Compound & Space group & lab value & Functional & Result \\
\hline
KBS$_{2}$O$_{8}$ & P4/ncc & - & DFT (r2SCAN) & ion-clamped dielectric constant 2.37; wavenumber of the softest optical phonon 56 cm⁻¹; ω$_{max}$(Γ) with LO–TO splitting 1422 cm⁻¹; negative-permittivity bandwidth in the 770–1250 cm⁻¹ range 37 cm⁻¹ \\
MgGeTe$_{2}$ & R$\bar{3}$m & - & DFT (r2SCAN) & ion-clamped dielectric constant 16.30 \\
PbSnO3 & R3c & - & DFT (PBEsol) & ion-clamped dielectric constant 6.17; lowest optical phonon frequency at Γ 63 cm⁻¹; ω$_{max}$(Γ) with LO–TO splitting 708 cm⁻¹; negative-permittivity bandwidth in the 30–330 cm⁻¹ range 123 cm⁻¹ \\
Ge$_{2}$TeI$_{2}$ & P$\bar{3}$m1 & - & DFT (r2SCAN) & ion-clamped dielectric constant 13.61 \\
NaSr$_{3}$SbO$_{6}$ & R$\bar{3}$c & - & DFT (r2SCAN) & ion-clamped dielectric constant 3.38; lowest optical phonon frequency at Γ 104 cm⁻¹; ω$_{max}$(Γ) with LO–TO splitting 644 cm⁻¹ \\
Sc$_{2}$Se$_{3}$ & R$\bar{3}$ & - & DFT (PBEsol) & ion-clamped dielectric constant 10.35; lowest optical phonon frequency at Γ 91 cm⁻¹; ω$_{max}$(Γ) with LO–TO splitting 313 cm⁻¹; max. principal BEC of Sc 7.49 e; maximum refractive index n over all polarization directions 3.25 \\
Na4B2O5 & C2/c & - & DFT (r2SCAN) & ion-clamped dielectric constant 2.35; wavenumber of the softest optical phonon 83 cm⁻¹; ω$_{max}$(Γ) with LO–TO splitting 1448 cm⁻¹; inverse effective dielectric constant (1/ε$_{∞}$ − 1/ε_0) 0.261 \\
double perovskite La$_{2}$MgTiO$_{6}$ & - & - & DFT (r2SCAN) & ion-clamped dielectric constant 5.07; wavenumber of the softest optical phonon -82 cm⁻¹; ω$_{max}$(Γ) with LO–TO splitting 749 cm⁻¹ \\
LaPa3O9 & P3m1 & - & DFT (r2SCAN) & ion-clamped dielectric constant 5.37; lowest optical phonon frequency at Γ 53 cm⁻¹; ω$_{max}$(Γ) with LO–TO splitting 849 cm⁻¹ \\
wurtzite MgSe & P6$_{3}$mc & MgSe (rock salt, Fm-3m): electronic permittivity 5.9 & DFT (r2SCAN) & ion-clamped dielectric constant 4.24 \\
Mg$_{2}$V$_{2}$O$_{7}$ & C2/m & - & DFT (r2SCAN) & ion-clamped dielectric constant 4.05; wavenumber of the softest optical phonon 74 cm⁻¹; ω$_{max}$(Γ) with LO–TO splitting 1033 cm⁻¹; inverse effective dielectric constant (1/ε$_{∞}$ − 1/ε_0) 0.222 \\
RuOsGe$_{3}$ & Pbcn & - & DFT (r2SCAN) & ion-clamped dielectric constant 21.60 \\
Li$_{5}$H$_{4}$F & R3m & - & DFT (r2SCAN) & ion-clamped dielectric constant 2.73; lowest optical phonon frequency at Γ 113 cm⁻¹; ω$_{max}$(Γ) with LO–TO splitting 1166 cm⁻¹; average frequency ω$_{avg}$ of the polar lattice vibrations 537 cm⁻¹ \\
Th(CN$_{2}$)$_{2}$ & I4/mcm & - & DFT (r2SCAN) & ion-clamped dielectric constant 4.83 \\
LiEr$_{3}$SiS$_{7}$ & P6$_{3}$ & - & DFT (r2SCAN) & ion-clamped dielectric constant 6.50 \\
Zn$_{2}$MoO$_{4}$F$_{2}$ & C2 & - & DFT (r2SCAN) & ion-clamped dielectric constant 4.48 \\
ZrTiO$_{4}$ & P2/c & - & DFT (r2SCAN) & ion-clamped dielectric constant 5.66; lowest optical phonon frequency at Γ 141 cm⁻¹; ω$_{max}$(Γ) with LO–TO splitting 829 cm⁻¹; average frequency ω$_{avg}$ of the polar lattice vibrations 231 cm⁻¹ \\
B$_{2}$O$_{3}$ & I$\bar{4}$3d & - & DFT (r2SCAN) & ion-clamped dielectric constant 2.93; wavenumber of the softest optical phonon 233 cm⁻¹; ω$_{max}$(Γ) with LO–TO splitting 1416 cm⁻¹; negative-permittivity bandwidth in the 770–1250 cm⁻¹ range 210 cm⁻¹ \\
CaPb$_{2}$TeO$_{6}$ & R$\bar{3}$ & - & DFT (r2SCAN) & ion-clamped dielectric constant 4.83; lowest optical phonon frequency at Γ 66 cm⁻¹; ω$_{max}$(Γ) with LO–TO splitting 722 cm⁻¹ \\
Na$_{3}$Sb(AsF$_{6}$)$_{2}$F$_{6}$ & R$\bar{3}$ & - & DFT (r2SCAN) & ion-clamped dielectric constant 1.87; lowest optical phonon frequency at Γ 46 cm⁻¹; ω$_{max}$(Γ) with LO–TO splitting 743 cm⁻¹ \\
beta-PbO & Pbcm & - & DFT (PBEsol) & ion-clamped dielectric constant 6.95; lowest optical phonon frequency at Γ 55 cm⁻¹; ω$_{max}$(Γ) with LO–TO splitting 507 cm⁻¹ \\
AgBiCdSe₃ & P3m1 & - & DFT (r2SCAN) & ion-clamped dielectric constant 16.01 \\
Tl$_{2}$ThSnTe$_{4}$ & P2/c & - & DFT (r2SCAN) & ion-clamped dielectric constant 12.32 \\
Li$_{2}$CdSnS$_{4}$ & I$\bar{4}$2m & - & DFT (r2SCAN) & ion-clamped dielectric constant 4.69; lowest optical phonon frequency at Γ 72 cm⁻¹; ω$_{max}$(Γ) with LO–TO splitting 416 cm⁻¹ \\